Simulation summary

Within PET-OMat-S (machine-learned potential), a neutral Ni vacancy (next to 4 Cr and 8 Ni) in Ni<sub>6</sub>CrSb (No. 123) (32-atom supercell, referenced to the pure elements) is found to have a defect formation energy of 2.1 eV.
CrFe2Rh3 (Cmmm) was studied in PET-OMat-S (machine-learned potential), where its cell volume per atom equals 13 Å3/atom.
Within r2SCAN, the (110) face of MoGeSi (No. 123) (6.9 Å thin film) is found to have an average nearest-neighbor distance ⟨d<sub>NN</sub>⟩ of 2.563 Å, a film thickness (nucleus to nucleus) of 4.755 Å and a minimum interatomic distance of 2.492 Å.
Within SevenNet-l3i5 (machine-learned potential), Al<sub>2</sub>CuAg<sub>2</sub> (No. 160) is found to have an arithmetic mean of the Voigt and Reuss shear moduli of 26.47 GPa, an E<sub>Hill</sub> of 72.53 GPa, a single-crystal elastic constant C11 of 126.8 GPa, a single-crystal elastic constant C12 of 78.56 GPa, a single-crystal elastic constant C13 of 68.27 GPa and a single-crystal elastic constant C33 of 153.8 GPa.
A neutral Ni vacancy in MnNi2Al4 (R-3m) (28-atom cell) was studied in r²SCAN+rVV10, where its electronic DOS in a window of about ±0.4 eV centered on the Fermi energy equals 0.391 states/eV per atom, its spin polarisation near the Fermi level equals -18.69 %, its net spin magnetization integrated over the cell equals 12.42 μB and its maximum local spin moment equals 3.374 μB.
Within HLE17, C on the N site (next to 3 Nb and 3 Ta) in VNbTaN<sub>3</sub> (No. 156) (C doping level: 8.33%) is found to have an electronic DOS in a window of about ±0.4 eV centered on the Fermi energy of 0.310 states/eV per atom.
Within HSE06, NiAs-type AlAs (No. 194) is found to have an electronic DOS in a window of about ±0.4 eV centered on the Fermi energy of 0.163 states/eV per atom.
A neutral Ca vacancy (site 3 of 3) in YMg<sub>4</sub>Ca<sub>5</sub> (No. 123) (40-atom supercell, referenced to the pure elements) was studied in PBEsol, where its defect formation energy equals 1.5 eV.
Within PBEsol, Zr substituting for Al in B2 RuAl (Pm-3m) (1 in 16) is found to have an energy of substitution of -0.1 eV.
Within r²SCAN+SOC, the (0001) face of Nb<sub>5</sub>Ta<sub>2</sub> (No. 166) (6.6 Å thin film) is found to have an electronic DOS in a window of about ±0.2 eV centered on the Fermi energy of 1.072 states/eV per atom.
A neutral Cu-on-Y antisite defect in ZnCuY<sub>2</sub>As<sub>2</sub>O<sub>2</sub> (No. 115) (32-atom supercell, referenced to the pure elements) was studied in r2SCAN, where its defect formation energy equals 7.8 eV.
A neutral Zn vacancy in ordered Mg<sub>0.75</sub>Zn<sub>0.25</sub>O (No. 215) (32-atom supercell, referenced to the pure elements) was studied in MACE-MPA-0+D3(BJ) (machine-learned potential), where its defect formation energy equals 4.9 eV.
Within HISS, the (11-20) face of NiF<sub>3</sub> (No. 148) (9.6 Å thin film) (remark: doubtful: the result may owe much to the strain of another method's geometry) is found to have a calculated band-gap energy of 2.5 eV.
Within r2SCAN, rock salt SnTe is found to have an a-axis length of 6.374 Å. When it is measured, a = 6.313 Å (fcc, 298 K).
AlGaTe<sub>3</sub> (No. 9) was studied in r2SCAN, where its cell volume per atom equals 32 Å3/atom.
Y2AsSb (P63/mmc) was studied in r2SCAN, where its a-axis length equals 4.232 Å, its lattice constant c equals 14.20 Å, its calculated density equals 5.647 g/cc, its average nearest-neighbor distance ⟨d<sub>NN</sub>⟩ equals 2.978 Å and its minimum interatomic distance equals 2.934 Å.